Computed values

When Al4HfNi2Y (Amm2, #38) is calculated with HISS, the calculated band gap is 0.00 eV. We ran HISS on a (010)-oriented film of C6NbSc3Ta2 (thickness ≈ 14 Å, indexed as {11-20} in the underlying hexagonal cell, Y substituted for the outermost Sc) and found that its calculated band gap is 0.00 eV. We ran HSE06 hybrid DFT on In2MoO8W (P-1, #2) and found that its calculated band gap is 0.99 eV. When the (111) face of NSc6Sn2 (Fm-3m, #225) (thickness t = 15.4 Å) is calculated with r²SCAN+D3(BJ)-ATM, the calculated band gap is 0.00 eV. When CaRh2GaGe (I4mm) is calculated with HSE06 hybrid DFT, the calculated band gap is 0.00 eV. When the (100) face of GaPt2Zr2 (C2/c, #15) (thickness t = 17.7 Å) is calculated with HSEsol, the calculated band gap is 0.00 eV. We ran r²SCAN+rVV10 on Ta5Ni8 (R-3m) and found that its calculated band gap is 0.00 eV. We ran MS-PBEl on a sheet of Sn3S4Se2 (R3) (2 layers) and found that its calculated band gap is 1.40 eV. We ran r²SCAN-L on GaNiSc2 (P4/mmm, #123) and found that its calculated band gap is 0.00 eV. We ran HSE06 hybrid DFT on Li2AgAsS4 (I-42m) and found that its calculated band gap is 2.69 eV. When the (001) face of Au2BaSe4Si (I222, #23) (thickness t = 4.1 Å) is calculated with TM, the calculated band gap is 2.06 eV. When a (100)-oriented film of MnSiSr (thickness t ≈ 10 Å (ordered-cell indices)) is calculated with r2SCAN meta-GGA, the calculated band gap is 0.00 eV. When the (010) surface of Ag3O4 (P21/c) (9.2 Å film) is calculated with GGA-PBEsol, the calculated band gap is 0.00 eV. We ran HSE06 hybrid DFT on the (110) surface of LiPdH (P4/mmm) (9.7 Å film) and found that its calculated band gap is 0.00 eV. We ran HSE12s on the (110) face of As2InK2Li (Cmce, #64) (thickness t = 14.8 Å) and found that its calculated band gap is 1.28 eV. When the (001) face of Fe4P2Sc (P4_2/mnm, #136) (thickness t = 3.5 Å) is calculated with GGA-PBEsol, the calculated band gap is 0.00 eV. We ran HSEsol on the (100) face of CuO6Ta2 (Imm2, #44) (thickness t = 8.5 Å) and found that its calculated band gap is 2.77 eV. As measured, bulk CuO6Ta2 (phase not stated) has a band gap of 2.4 eV. When the (101) face of Al5TaTi4 (P4/mmm, #123) (thickness t = 8.3 Å) is calculated with GGA-PBEsol, the calculated band gap is 0.00 eV. When the (11-20) face of C3Cr2NTi2 (R-3m, #166) (thickness t = 5.9 Å) is calculated with HSE06 hybrid DFT, the calculated band gap is 0.00 eV. We ran HSE03 on a sheet of Mg2NiBr6 (C2/m) (1 layer) and found that its calculated band gap is 3.42 eV. We ran PBEsol+DMFT on the (001) face of FeGeO3 clinopyroxene (thickness t = 10.0 Å) and found that its calculated band gap is 1.65 eV. When the (11-20) surface of Ta2Nb2CN (P3m1) (6.2 Å film) is calculated with HISS, the calculated band gap is 0.00 eV. We ran PBEsol+D3 on the (100) surface of CuCd2InS4 (I-42m) (14.1 Å film) and found that its calculated band gap is 0.61 eV. When B2 FK is calculated with HLE17, the calculated band gap is 8.35 eV. Experiment gives FK (phase not stated) a band gap of 10.8 eV (single crystal, direct).